Calculations on C4H10Se in P21 with rVV10 (remark: without LO-TO splitting) yield a maximum zone-center phonon frequency (no LO-TO splitting) of 3026 cm-1.